Calculated properties

## AlI on the mixed aluminum/nickel-terminated NiAl (110) surface
rev-vdW-DF2 results
remark: this method missed its lab check
ΔE<sub>ads</sub> (negative for stable adsorption): -2.42 eV
formation energy referenced to solid Al and gas-phase HI and H<sub>2</sub>: -1.93 eV

## SiF<sub>2</sub> on beta-Si<sub>3</sub>N<sub>4</sub> (0001) having 6.0 NH<sub>2</sub>/nm² plus 6.0 NH/nm², coverage 0.67 per nm², intact
rev-vdW-DF2//r²SCAN+rVV10 results
remark: not checked against measurements; at best metastable, as a reacted form is lower in r2SCAN+rVV10
binding energy to the surface (negative if bound): -1.09 eV

## SiH<sub>2</sub>Cl<sub>2</sub> adspecies on the Si-terminated (011) surface of PtSi (cell axes b < a < c)
optB88-vdW//rev-vdW-DF2 results
remark: the same calculation in rev-vdW-DF2 missed its lab check
ΔE<sub>ads</sub> (negative for stable adsorption): -0.46 eV
reaction energy to form it from the gases HCl, SiH<sub>4</sub> and H<sub>2</sub>: -2.10 eV

## adsorbed PH<sub>3</sub> on the O-terminated TiN(111) surface, where O fully occupies the next N layer and every third O carries one H, coverage 1.08 per nm², intact
rev-vdW-DF2 results
remark: not checked against measurements; an idealized termination
binding energy to the surface (negative if bound): -0.34 eV

## iPrOH adsorbed on bare Ir(111), coverage 0.98 per nm², intact
rev-vdW-DF2 results
remark: the same calculation in r2SCAN+rVV10 missed its lab check
binding energy to the surface (negative if bound): -0.83 eV

## Zr(NMe2)4 adsorbed on fluorinated monoclinic ZrO2(-111), with 18.0 F per nm², coverage 0.75 per nm², intact
HSE06-D3//r²SCAN+rVV10 results
remark: not checked against measurements; the surface is metastable, as it has a lower form; a bond of the surface opens
binding energy to the surface (negative if bound): -2.66 eV

## thiophene adsorbed on amorphous SiO2 with 4.1 F per nm², coverage 0.69 per nm², intact
HSE06-D3//r²SCAN+rVV10 results
remark: not checked against measurements; one small patch, and a learned potential made the glass; the surface is metastable, as it has a lower form
binding energy to the surface (negative if bound): -0.62 eV

## HCHO adsorbed on Al/Ir-terminated IrAl(110)
r²SCAN+rVV10//rev-vdW-DF2 results
remark: the same calculation in rev-vdW-DF2 missed its lab check
ΔE<sub>ads</sub> (negative for stable adsorption): -1.59 eV
reaction energy to form it from the gases CH<sub>4</sub>, H<sub>2</sub>O and H<sub>2</sub>: 1.03 eV

## HCl on Ge(100)(2×1) with a single OH and a single H on each dimer, the OH groups aligned on one side of the row, coverage 0.78 per nm², intact
HSE06-D3//r²SCAN+rVV10 results
remark: not checked against measurements; at best metastable, as a reacted form is lower in r2SCAN+rVV10
binding energy to the surface (negative if bound): -0.39 eV

## AlCl3 adsorbed on Rh(111)
RPBE//rev-vdW-DF2 results
remark: the same calculation in rev-vdW-DF2 missed its lab check; some starts fell apart, so it may be short-lived
ΔE<sub>ads</sub> (negative for stable adsorption): -0.93 eV
formation energy referenced to solid Al and gas-phase HCl and H<sub>2</sub>: -3.82 eV

## W(CO)6 adsorbed on fluorinated α-Al2O3(0001), with 15.3 bridging F per nm², coverage 0.73 per nm², intact
rev-vdW-DF2//r²SCAN+rVV10 results
remark: not checked against measurements
binding energy to the surface (negative if bound): -0.30 eV

## RuCl4 adsorption on Ru/Si-terminated CsCl-type RuSi(110)
RPBE//rev-vdW-DF2 results
remark: the same calculation in rev-vdW-DF2 missed its lab check
ΔE<sub>ads</sub> (negative for stable adsorption): -2.34 eV
formation energy referenced to solid Ru and gas-phase HCl and H<sub>2</sub>: -0.61 eV